Computed values

Formula & Symmetry & Method & Pugh ratio (K/G) & v$_{l}$ [km s⁻¹] & Transverse acoustic velocity [km s⁻¹] & Average acoustic velocity [km s⁻¹] & T$_{D}$ [K] & Minimum lattice thermal conductivity [W m-1 K-1] \\
\hline
tetragonal Sr$_{2}$Mg$_{2}$GeSi & P4mm, #99 & r2SCAN & 1.32 & 5.10 & 3.13 & 3.46 & 348 & 0.72 \\